When TaIrCo4 (F-43m) is calculated with r2SCAN (remark: doubtful), the E_f is -0.22 eV per atom.

When Heusler NbCo2Sn is calculated with SCAN, the E_f is -0.21 eV per atom.